Calculated properties

| formula | symmetry | method | calculated E_gap [eV] |
|---|---|---|---|
| Ce2LaRb3S6 | C2/m | HSE06 | 2.99 |